First-principles data

With r2SCAN+rVV10, we obtain for amorphous (SiO2)0.833(ZnO)0.125(P2O5)0.042 (remark: a learned potential made the glass; the cells have voids) a ⟨Z*⟩ of O of -1.59 e, a ⟨Z*⟩ of P of 3.39 e, a ⟨Z*⟩ of Si of 3.21 e and a ⟨Z*⟩ of Zn of 1.88 e.

With r2SCAN+rVV10, we obtain for amorphous (TiO2)0.953(Bi2O3)0.047 (remark: a learned potential made the glass) a ⟨Z*⟩ of Bi of 4.81 e, a ⟨Z*⟩ of O of -2.70 e and a ⟨Z*⟩ of Ti of 5.35 e.